compound; symmetry; system; method; Cu–Cu distance for the most elongated Cu–Cu neighbor pair under 17.5% shear strain [angstrom]
Cu (copper); Fm-3m; in shear on (110) along [001], other stresses relaxed; r2SCAN; 2.721